First-principles data

[r2SCAN on HSE06 geometries] monoclinic HfO2, silicon dopant on a hafnium site complexed with a nitrogen dopant on an oxygen site (Si(Hf)–N(O)), charge 0, spin 1/2, on the O site with 4 Hf at a mean 2.20 Å, about C1 symmetry, nucleus: N with 1 Si at 1.77 Å and 3 Hf at 2.38 to 2.78 Å, part of the defect and with the most spin (remark: this charge is never the stable one): ¹⁴N quadrupole coupling constant e²qQ/h = 4.62 MHz, Voronoi spin population of the atom = 0.751 electrons
[ωB97M-V//ωB97X-D3(BJ)] the gas-phase dissociation AlCl2(PH3) → AlCl(PH3) + Cl (remark: not checked against measurements): bond strength (BDE, 0 K) = 3.21 eV
[transition-state theory on rev-vdW-DF2//r2SCAN+rVV10] hydroxylated ZrO2(-111) in the monoclinic phase, with 4.5 bridging OH/nm², reaction O-H* + Ru(EtCp)2 → O-Ru(EtCp)* + EtCpH (Ru(EtCp)2 = bis(ethylcyclopentadienyl)ruthenium) at a full inhibitor layer of butanal (bound by butanal + H* → C4H9O*; 3.0 per nm²), at a gas pressure of 10 Pa, in a 1.33 nm² simulation cell (remark: not checked against measurements; from a constrained structure, not a true saddle; with estimated vibrations): log10 of the forward rate constant from the adsorbed state (s⁻¹) at 250 °C = -22.8
[hybrid DFT (HSE06)] defect complex of Hf_Ga and H near the interface of amorphous Al2O3 on amorphous InGaZnO4, at a depth of 3.8 Å in amorphous InGaZnO4 from interface 1 (remark: one site in one model; one charge is only metastable; the glass itself may hold the carrier; includes a wider rearrangement of the stack; this method missed its lab check): Fermi level above the amorphous InGaZnO4 VBM at which charge states +2 and 0 have equal formation energy = 3.37 eV
[r2SCAN-D4//ωB97X-D3(BJ)] the gas-phase ion-pair formation e⁻ + AsPhCl2 → AsCl2⁻ + Ph⁺ + e⁻ (remark: not checked against measurements; a ground state's spin is unsure): thermochemical reaction threshold ΔE(0 K) = 9.48 eV
[CCSD(T)//PBE0-D3(BJ)] gas-phase reaction N2O → N2 + O (remark: not checked against measurements): ΔH_rxn at 298 K = 154.2 kJ/mol
[r2SCAN+rVV10] α-cristobalite SiO2(101) with 4.9 single silanols per nm², reaction O-GaMe2* + O → O-GaMe(CH2)* + OH (hydrogen abstraction by a radical; following O-H* + GaMe3 → O-GaMe2* + CH4; the grafted Ga is bonded to one O and one OH of the surface), 1.63 nm² cell (remark: charges from the smooth valence density): atoms-in-molecules (Bader) charge on the reacting carbon in the activated complex = -0.40 e, atoms-in-molecules (Bader) charge on the reacting hydrogen in the activated complex = 0.26 e, atoms-in-molecules (Bader) charge on the reacting oxygen in the activated complex = -0.36 e
[PBE0-D3(BJ)] gas-phase reaction Zr(NMe2)3(OCH2CF3) → Zr(NMe2)3 + OCH2CF3 (remark: not checked against measurements): bond dissociation energy at 298 K (as an enthalpy) = 479.2 kJ/mol, entropy of reaction at 298 K and 1 bar = 183 J/(mol K)